## VCu2 in Cmcm
LDA results
remark: doubtful: it includes the strain energy of another functional's geometry
enthalpy of formation: 0.17 eV per atom

## ordered LiCd0.5Zn0.5Sb in R3m
LDA results
lowest zone-center optical phonon frequency (negative if imaginary): 27.42 1/cm

## KYSeTe in R3m
rev-vdW-DF2 results
computed E_g: 1.30 eV

## 3R-WSe2, +1% biaxial strain parallel to (0001)
RS-DDH results
computed E_g: 1.39 eV
observed: unstrained WSe2 (phase not stated): band gap 1.2 eV (multilayer, approximate)

## CaMg3Bi2N6 in P1
r2SCAN results
a: 5.558 angstrom
unit-cell edge length b: 6.159 angstrom
unit-cell parameter c: 6.174 angstrom
calculated density: 5.555 g/cm³
average nearest-neighbour interatomic distance: 2.103 angstrom
average distance from Mg to its 4 nearest neighbors: 2.111 angstrom

## Rb2HfCl6 in P-3m1, in the Rb2TiCl6 lattice
HSE06 results
computed E_g: 5.38 eV

## ClF in P2_1/c, external pressure of 3 GPa
HSE06+D3 results
a: 6.054 angstrom
unit-cell edge length b: 3.788 angstrom
unit-cell parameter c: 6.108 angstrom
calculated density: 2.663 g/cm³
average nearest-neighbour interatomic distance: 1.626 angstrom
shortest Cl nearest-neighbour distance: 1.626 angstrom

## Na2ZnSnS4 in I-42m
r²SCAN+D3(BJ)+SOC results
enthalpy of formation: -1.01 eV per atom